First-principles data

Formula & Space group & System & Theory & Lowest zone-center optical phonon frequency (negative if imaginary) [1/cm] \\
\hline
AlB$_{3}$P$_{2}$Sb$_{2}$ & Cmm2, orthorhombic & 12 GPa & PBEsol & 80.01 \\